formula, symmetry, system, theory, calculated band gap [eV], experiment
RhMo (110), P4/mmm, 11.5 Å slab, r2SCAN+SOC, 0.00, "bulk RhMo (phase not stated): band gap = 0 eV (a metal, no gap)"
Pd2CuSn4, R-3m, "(10-11) surface, 11.0 Å film", HSE06, 0.00, -
Ni8Ta5 (10-11), R-3m, 4.1 Å slab, PBEsol, 0.00, -
ZnKP, P-6m2, -, TASK, 2.14, -
MgHg2Zn2Se5, I-4m2, "(100) surface, 4.2 Å film", r2SCAN+D4, 1.98, -
Cu5Ge (100), C2/m, 15.3 Å slab, PBEsol, 0.00, -
MgPbS2, C2/m, -, r2SCAN+rVV10, 1.46, -
Sr2ScZrO6, P21/c, "(010) surface, 5.8 Å film", HISS, 0.00, -
HgCu2SiSe2Te2 (110), Fmm2, 8.9 Å slab, r2SCAN+D3(BJ), 0.00, -
AcBr2I, Cmcm, "(010) surface, 12.2 Å film", HSE06, 4.00, -
ZrHf3Be8, Fmmm, -, HSE06, 0.00, -
GaMoO4F, P4/nmm, "(100) surface, 10.2 Å film", r2SCAN, 3.47, -
AgPdSr2, -, "(110) thin film, ~13 Å thick, outermost Ag replaced by Cu", LDA, 0.00, -
WCs2OBr3Cl2, Fmm2, -, AM05, 0.00, -
NiCoSi (110), Pnma, 7.3 Å slab, HSE06, 0.00, -
In6MgCa2, -, "(10-10) thin film, roughly 11 angstroms thick, using the ordered phase's crystallographic axes, outermost indium atoms replaced by thallium", optB88-vdW, 0.00, -
InMg5 (10-10), R32, 7.9 Å slab, HSE06, 0.00, -
In2AgAsTe2, I-4m2, -, M06-2X, 2.96, -
Ru3ZnSi2, P4/mmm, "(101) surface, 11.1 Å film", HSE06, 0.00, -
antimony phosphide, R3m, "nanosheet, 5-layer", HSE06+D3(BJ), 0.00, -
Zr2TaTe6, C2/m, -, rVV10, 0.00, -
Sc2MgN (10-10), P6_3/mmc, 11.1 Å slab, r2SCAN, 0.00, -
MnRhSb, F-43m, "(110) surface, 10.6 Å film", HSE06, 0.00, -
Cu8Co (001), I4/mmm, 7.1 Å slab, HSE06, 0.00, -